{"formula": "Ti₄GeSe₈", "sg": "R-3m, No. 166", "xc": "r²SCAN", "logarithmic volume derivative of the magnetic moment": 1.62, "modulus of hydrostatic compression [GPa]": 40.5}
{"formula": "Zn₄AuAg₃Ba₂", "sg": "P-4m2, No. 115", "xc": "r²SCAN", "remark": "metallic, and in good metals electrons carry most of the heat", "K/G": 3.82, "speed of longitudinal sound waves [km/s]": 3.10, "transverse sound velocity [km/s]": 1.37, "mean acoustic wave velocity [km/s]": 1.54, "θD [K]": 161, "theoretical minimum κL [W/m·K]": 0.40}
{"formula": "AuNb₄C₂", "sg": "Cmcm, No. 63", "xc": "r²SCAN", "minimum niobium–carbon bond distance d_min [Å]": 2.17, "minimum niobium–gold bond distance d_min [Å]": 2.71}
{"formula": "TlCd2InBr6", "sg": "C2/c", "xc": "r²SCAN+rVV10", "V/N [A^3/atom]": 32}
{"formula": "Zn3Sn", "sg": "P-1", "xc": "r²SCAN", "rigidity modulus [GPa]": 29.1, "Young's modulus [GPa]": 74.9, "lateral contraction ratio ν": 0.28, "density ρ [g/cm³]": 6.78, "modulus of hydrostatic compression [GPa]": 55.3, "AU": 0.52}
{"formula": "SrV2(PO4)2·2H2O", "sg": "C2/m", "xc": "r²SCAN+U", "electron effective mass along a direction 20° from [001] [m₀]": 0.49, "me* along b [m₀]": 0.51, "effective mass of electrons at an angle of 20° to the normal of the (100) plane [m₀]": 0.55}
{"formula": "PbHgPaBr6", "sg": "P-31c", "xc": "r²SCAN+rVV10", "volume magnetization μ0M [T]": 0.032}
{"formula": "Pd₃FeLi₂O₈", "sg": "R-3m, No. 166", "xc": "r²SCAN", "average spin moment per Fe atom including induced moments [Bohr magnetons]": 3.99}